First-principles data

Si-I, vacancy–aluminum complex (VSi–AlSi), charge -2, spin 1/2, about C2h symmetry, nucleus: Si with 4 Si at 2.36 to 2.39 Å, 4.02 Å from the atom with the most spin, mean of 4 alike by hybrid DFT (HSE06) → Voronoi spin population of the atom 0.009 electrons, s contribution to the site's PAW-sphere spin magnetisation 0.001 electrons, integrated p spin density inside the atomic PAW sphere 0.004 electrons
alpha-quartz SiO2 (space group P3221), carbon substitutional on oxygen (CO), charge -1, spin 1/2, about C1 symmetry, nucleus: Si with 3 O at 1.65 to 1.66 Å and 1 C at 1.74 Å, 1.74 Å from the atom with the most spin by hybrid DFT (HSE06) → Voronoi spin population of the atom 0.042 electrons, s contribution to the site's PAW-sphere spin magnetisation -0.005 electrons, integrated p spin density inside the atomic PAW sphere 0.003 electrons, d-orbital spin population in the atom's PAW sphere 0.015 electrons
zinc-blende GaP (space group F-43m), gallium vacancy (VGa), charge 0, spin 3/2, about Td symmetry, nucleus: Ga with 4 P at 2.36 Å, 7.16 Å from the atom with the most spin, mean of 4 alike by r2SCAN on HSE06 geometries → Voronoi spin population of the atom 0.000 electrons
beta-Si3N4, yttrium substitutional on silicon (YSi), charge +1, spin 1, about Cs symmetry, nucleus: Si with 4 N at 1.70 to 1.78 Å, 1.78 Å from the atom with the most spin by DD-PBE0 on HSE06 geometries → Voronoi spin population of the atom -0.003 electrons
4H-SiC, vacancy–aluminum complex (VC–AlSi), 4H polytype, charge -2, spin 1/2, on the hexagonal site of Si and the quasi-cubic site of C, about Cs symmetry, nucleus: C with 4 Si at 1.85 to 1.90 Å, 1.9 Å from the atom with the most spin, mean of 2 alike by r2SCAN on HSE06 geometries → Voronoi spin population of the atom 0.015 electrons
bixbyite In2O3, zinc substitutional on indium (ZnIn), charge +1, spin 1, on the In site with 6 O at a mean 2.19 Å, about C2 symmetry, nucleus: In with 6 O at 2.13 to 2.29 Å, 4.79 Å from the atom with the most spin, mean of 2 alike by PBEsol on HSE06 geometries (remark: a lower, rearranged state exists) → Voronoi spin population of the atom 0.002 electrons
HfZrO4 (space group Pc), Ge on Hf's site, polar orthorhombic phase, Hf and Zr in alternate (001) planes, charge -1, spin 1/2, about C1 symmetry, nucleus: Zr with 7 O at 2.06 to 2.29 Å, 3.45 Å from the atom with the most spin by hybrid DFT (HSE06) (remark: this charge is never the stable one) → Voronoi spin population of the atom 0.003 electrons, s contribution to the site's PAW-sphere spin magnetisation 0.001 electrons, d-orbital spin population in the atom's PAW sphere 0.002 electrons
ferroelectric orthorhombic HfO2, vacancy–vacancy complex (VO–VO), charge +1, spin 1/2, on the O site with 3 Hf at a mean 2.10 Å and the O site with 4 Hf at a mean 2.18 Å, about C1 symmetry, nucleus: Hf with 5 O at 2.03 to 2.22 Å, 3.85 Å from the atom with the most spin by hybrid DFT (HSE06) (remark: the electron may be partly the host's own) → Voronoi spin population of the atom 0.152 electrons, s contribution to the site's PAW-sphere spin magnetisation 0.001 electrons, integrated p spin density inside the atomic PAW sphere 0.004 electrons, d-orbital spin population in the atom's PAW sphere 0.056 electrons
wurtzite ZnO, vacancy–copper complex (VO–CuZn), charge +2, spin 1/2, about Cs symmetry, nucleus: Cu with 3 O at 1.85 to 1.89 Å, part of the defect and with the most spin by PBEsol on HSE06 geometries → Voronoi spin population of the atom 0.523 electrons
sapphire (Al2O3), copper substitutional on aluminum (CuAl), charge 0, spin 1, about C3 symmetry, nucleus: Cu with 6 O at 1.93 to 2.00 Å, part of the defect and with the most spin by r2SCAN on HSE06 geometries → Voronoi spin population of the atom 1.017 electrons
zinc-blende SiGe (space group F-43m), silicon self-interstitial (Si_i), an ordered alloy, charge +1, spin 1/2, about C1 symmetry, nucleus: Si with 4 Si at 2.34 to 2.41 Å and 1 Ge at 2.74 Å, part of the defect, 2.41 Å from the atom with the most spin by r2SCAN on HSE06 geometries (remark: this charge is never the stable one; sensitive to the k-mesh) → Voronoi spin population of the atom 0.009 electrons
Si2N2O (space group Cmc21), hydrogen–vacancy complex (H_i–V_O), charge -2, spin 1/2, about C1 symmetry, nucleus: Si with 3 N at 1.79 to 1.83 Å and 1 Si at 2.29 Å, 2.29 Å from the atom with the most spin by PBEsol on HSE06 geometries → Voronoi spin population of the atom 0.219 electrons
HfSiO4 (space group I41/amd), N on O's site, charge +3, spin 1, about C1 symmetry, nucleus: Hf with 8 O at 2.00 to 2.68 Å, 3.66 Å from the atom with the most spin by r2SCAN on HSE06 geometries (remark: this charge is never the stable one; a lower, rearranged state exists) → Voronoi spin population of the atom 0.007 electrons
cassiterite (SnO2), tin vacancy (VSn), charge -2, spin 1, about Ci symmetry, nucleus: Sn with 6 O at 1.93 to 2.12 Å, 2.1 Å from the atom with the most spin, mean of 2 alike by DD-PBE0 on HSE06 geometries (remark: this charge is never the stable one) → Voronoi spin population of the atom -0.005 electrons
C (space group Fd-3m), interstitial C next to interstitial H, charge 0, spin 1/2, about Cs symmetry, nucleus: C with 1 H at 1.01 Å and 3 C at 1.32 to 1.44 Å, part of the defect, 1.32 Å from the atom with the most spin by r2SCAN on HSE06 geometries → Voronoi spin population of the atom -0.002 electrons
diamond-cubic Ge, monovacancy (VGe), at the measured lattice, charge -2, spin 1, about C3v symmetry, nucleus: Ge with 4 Ge at 2.45 to 2.47 Å, 4.27 Å from the atom with the most spin, mean of 6 alike by PBEsol on HSE06 geometries (remark: the ground state is unsure; probably depends on the cell's size; sensitive to the k-mesh) → Voronoi spin population of the atom 0.031 electrons